{"compound": "the gas-phase dissociative ionization e⁻ + SiH2(SiMe3) → SiH(SiMe3) + H⁺ + 2 e⁻", "method": "PBE0-D3(BJ)//ωB97X-D3(BJ)", "remark": "not checked against measurements", "thermochemical threshold energy at 0 K [eV]": 16.85}
{"compound": "first intermediate in the aqueous cleavage of the Ge-O bond of Ge(OH)3-OSiH3 (a cluster model of SiGe's oxide) by two HF", "system": "3 further explicit waters, etchant at 1 mol/L, its parts already together, associative path; at this point: adduct", "method": "B3LYP-D4/C-PCM", "Ge-O distance (bond to the leaving group) [Å]": 1.789, "Ge-F distance (new bond) [Å]": 1.843, "angle between the new bond and the bond to the leaving group [degrees]": 92}
{"compound": "a-Al2O3 with an OH site density of 7.2 sites/nm²", "system": "reaction O-H* + MoOF4 → O-MoOF3* + HF at a full inhibitor layer of bis(dimethylamino)dimethylsilane (bound by SiMe2(NMe2)2 + H* → SiC4H12N* + C2H7N; 1.8 per nm²), simulation cell cross-section 1.11 nm²", "method": "rev-vdW-DF2//r2SCAN+rVV10", "remark": "not checked against measurements; a higher saddle may lie on the way; one patch of a glass that a learned potential made; the slab has a lower form", "transition-state energy (relative to the separated reactants) [eV]": -0.73, "activation barrier (from the adsorbed state) [eV]": 0.34, "shift of the transition-state energy by the inhibitor (inhibited less uninhibited surface, each at its best site) [eV]": 0.31}
{"compound": "monoclinic HfO2", "space_group": "P21/c", "system": "N on O's site next to interstitial H, on the O site with 3 Hf neighbours at a mean 2.08 Å, net spin 1 μB at charge +1 and 0 μB at charge 0", "method": "HSE06", "remark": "one charge is never the lowest (negative U); such energies were too low in their lab check", "vertical emission energy if radiative (electron capture at charge +1) [eV]": 3.17, "vertical photoionization energy (electron release from charge 0) [eV]": 5.69}
{"compound": "neutral O atom interacting with a neutral Si atom in vacuum", "system": "lowest state found, referenced to the free atoms", "method": "scalar-relativistic ωB97M-V", "remark": "not checked against measurements", "interaction energy (0.1 Å apart) [eV]": 8487.4, "interaction energy (0.125 Å apart) [eV]": 5961.2, "interaction energy (0.15 Å apart) [eV]": 4409.8, "interaction energy (0.2 Å apart) [eV]": 2665.3, "interaction energy (0.25 Å apart) [eV]": 1721.7, "interaction energy (0.3 Å apart) [eV]": 1148.5}
{"compound": "Ag(111) + 3.5 Cl/nm² (adsorbed on the bare surface)", "system": "0.86 nm^2 surface supercell", "method": "r2SCAN+rVV10", "number of broken back bonds in the cell": 0.0}
{"compound": "Os2Al3 intermetallic", "space_group": "I4/mmm", "system": "Os self-interstitial (Os_i)", "method": "r2SCAN + transition-state theory with r2SCAN vibrations", "remark": "this method missed its lab check on diffusion in compounds; its lowest form is Os on Al's site plus Al interstitial; a lower path may exist; uses lower magnetic states in which it wasn't relaxed", "log10 of the defect's own diffusion coefficient in cm²/s at 300 °C (in the basal plane)": -7.5}
{"compound": "Cl⁻-induced Ga–O bond scission in the Ga2O3 model cluster Ga(OH)2(H2O)-OGa(OH)2(H2O) in water", "system": "microsolvated by 3 extra waters, 1 mol/L etchant, metal binds the entering ligand first", "method": "PBE0-D3(BJ)/SMD//B3LYP-D4", "remark": "this method missed its lab check; the change with temperature is unreliable; the metal has fewer neighbors than in many solids, so may react far more easily than its film; the metal may hold too few waters; ωB97M-V's barriers on metals are below measured ones; forms with a further bridge, which can be much lower, were left out", "log10 of the Eyring rate per bond in s⁻¹ (80 °C, 1 mol/L of etchant)": 8.6}
{"compound": "S_Sn in free-standing puckered monolayer SnS", "method": "r2SCAN+rVV10 + spin-orbit coupling", "remark": "the same atoms are lower as another defect; an unsure charge correction; such values missed their lab check", "transition level above valence band (0/-2) [eV]": 0.77, "transition level below conduction band (0/-2) [eV]": 1.01, "transition level relative to the vacuum level (0/-2) [eV]": -4.19}
{"compound": "gaseous HBr", "system": "name: hydrogen bromide", "method": "B2GP-PLYP-D3(BJ)//ωB97X-D3(BJ)", "remark": "not checked against measurements; the ion is at best metastable", "adiabatic electron affinity (the anion is in loosely held pieces) [eV]": -0.18, "anion vertical detachment energy (the anion is in loosely held pieces) [eV]": 2.53}
{"compound": "bare a-InGaZnO4", "system": "surface In atom (bonded to 3 O, and to N of the adsorbate; 0.7 Å below the adsorbate-free surface's top heavy atom) beside intact adsorbed SiH3(NiPr2), adsorbate coverage of 0.86 per nm²", "method": "r2SCAN ΔSCF on r2SCAN+rVV10 geometries", "remark": "its lab check passed, but had no case like this; one small patch, and a learned potential made the glass; partly dissociated, with a bond stretched by over 18%; at best metastable, as a reacted form is lower; a bond of the surface opens", "core-level In 3d5/2 binding-energy shift (relative to the substrate's own line) [eV]": 0.62, "initial-state part of the In 3d5/2 shift (relative to the substrate's own line) [eV]": 0.61, "final-state (screening) part of the In 3d5/2 shift (relative to the substrate's own line) [eV]": 0.01}
{"compound": "Gd-doped polar orthorhombic Hf0.5Zr0.5O2 (Pca2₁) with Gd on 6.25% of cation sites and charge-compensating vacancies on 1.56% of O sites", "system": "lattice-matched to the polar phase's (111) plane under -3% biaxial strain, own minimum-energy orientation, cation disorder from a single Hf15Zr15Gd2O63 SQS", "method": "HSE06 on r2SCAN+rVV10 geometries", "remark": "not checked against measurements; 4f levels left out", "calculated band gap (counting any defect levels) [eV]": 4.85}
{"compound": "loss of SiCl2 from adsorbed cyclo[CH(SiCl2)CHCHCHCH] to give Cp(ads) and SiCl2(ads) on hexagonal MoSi2(10-11) terminated by silicon", "method": "r2SCAN+rVV10//rev-vdW-DF2", "remark": "the same calculation in rev-vdW-DF2 missed its lab check", "activation barrier from the adsorbed reactant [eV]": 1.17}
{"compound": "clean ruthenium (0001) surface", "system": "reaction Ta(NMe2)5 → Ta(NMe2)4* + NMe2* (Ta(NMe2)5 = pentakis(dimethylamido)tantalum) at a full inhibitor layer of bis(dimethylamino)dimethylsilane (bound by SiMe2(NMe2)2 → SiC6H17N2* + ½ H2; 1.9 per nm²), simulation cell cross-section 1.57 nm²", "method": "optB88-vdW//r2SCAN+rVV10", "remark": "not checked against measurements; a product has no bond to the surface, and might desorb; the inhibitors move aside, over an unknown barrier", "reaction energy (from the separated reactants to the adsorbed products) [eV]": 0.69}
{"compound": "the reaction SiH2OCH(CH3)2* → CH3CH(CH3)O* + SiH2* on Si-terminated C54-TiSi2(111)", "method": "rev-vdW-DF2", "remark": "not checked against measurements", "reaction energy (each species adsorbed separately) [eV]": 0.18}
{"compound": "(0001)-oriented β-Si3N4 with 6.0 NH2 and 6.0 NH surface species per nm²", "system": "band of the C-H stretch of CH3 bonded to N (the highest in wavenumber of 3 such; one mode per cell) at the reacting site after the step N-H* + SiMe2(NMe2)2 → N-SiMe(NMe2)2* + CH4, supercell cross-section 1.5 nm²", "method": "r2SCAN+rVV10", "remark": "such values missed their lab check in r2SCAN+rVV10; the product may have lower forms", "harmonic wavenumber [cm-1]": 3131, "anharmonic wavenumber (Morse estimate) [cm-1]": 3007, "harmonic wavenumber with D in place of H [cm-1]": 2312}
{"compound": "the gas-phase ligand exchange ZnCl2 + AlI3 → ZnClI + AlClI2", "method": "r2SCAN-D4//ωB97X-D3(BJ)", "remark": "not checked against measurements", "reaction enthalpy at 298 K [kJ/mol]": -34.3}
{"compound": "ZrO2", "space_group": "Pca21", "system": "interstitial Zn", "method": "r2SCAN", "Bader charge of the Zn atom (defect charge +2) [e]": 1.22, "Bader charge of the Zn atom (defect charge 0) [e]": 0.49}
{"compound": "low quartz (silicon dioxide)", "system": "Au at an interstitial site (Au_i), charge 0, spin 1/2, about C1 symmetry, nucleus: Si with 4 O at 1.62 to 1.71 Å and 1 Au at 2.42 Å, 2.42 Å from the atom with the most spin", "method": "r2SCAN on HSE06 geometries", "remark": "this charge is never the stable one", "net spin on the atom (in its Voronoi cell) [electrons]": 0.083}
{"compound": "SiICH3 adsorbate on the Si termination of TiSi(210) (axis convention b < c < a)", "method": "rev-vdW-DF2", "remark": "some starts fell apart, so it may be short-lived", "shortest bond from adsorbate Si to surface Si [Å]": 2.45, "shortest bond from adsorbate Si to surface Ti [Å]": 2.47, "shortest bond from adsorbate I to surface Ti [Å]": 2.85, "C-H bond length within the adsorbate [Å]": 1.10, "C-Si bond length within the adsorbate [Å]": 1.90, "Si-I bond length within the adsorbate [Å]": 2.70}
{"compound": "β-Ga2O3", "space_group": "C2/m", "system": "C on O's site, on the O site with 3 Ga neighbours at a mean 1.87 Å, net spin 0 μB at charge 0 and 1 μB at charge -1", "method": "HISS", "remark": "one vibration describes it poorly; such values missed their lab check", "Huang Rhys factor (charge 0, from the geometry of charge -1)": 23, "effective phonon energy (charge 0, along the 0/-1 configuration coordinate) [meV]": 73, "effective phonon energy (charge -1, along the 0/-1 configuration coordinate) [meV]": 37}
{"compound": "aqueous cleavage of the Si-O bond of Si(OSiH3)2(SiH3)-OSiH3 (a cluster model of silicon's native oxide) by F⁻", "system": "microsolvated by 3 extra waters, 1 mol/L etchant, associative route", "method": "LC-ωPBE-D3(BJ)/SMD//B3LYP-D4", "remark": "this method missed its lab check", "Gibbs energy barrier at 25 °C (largest rise from the reactants or any minimum reached first) [kJ/mol]": 79.2, "log10 of the Eyring rate per bond in s⁻¹ (25 °C, 1 mol/L of etchant)": -1.1}
{"compound": "a-InGaZnO (In:Ga:Zn = 1:3:2)", "system": "Zn atom (bonded to 4 O at 1.92 to 2.13 Å), sample 5, generated by quenching, no defect introduced", "method": "r2SCAN", "remark": "such values missed their lab check; a learned potential made the glass", "quadrupole coupling C_Q of ⁶⁷Zn [MHz]": 22.0, "field-gradient asymmetry η": 0.26}
{"compound": "a bilayer of α-In2Se3-type Ga2Se3 (fourfold side up) on α-In2Se3-type Ga2Se3 (fourfold side down) sliding from AbBcA BcAaB to AbBcA CaBbC stacking", "system": "sites lettered from the bottom, anions in capitals", "method": "r2SCAN+rVV10", "remark": "not checked against measurements", "lattice constant (fixed at the lone layer's) [Å]": 3.776, "magnitude of the electrostatic potential step across a lone α-In2Se3-type Ga2Se3 layer on this lattice [V]": 1.285, "interlayer binding energy (in AbBcA BcAaB stacking) [meV/Å²]": 16.99}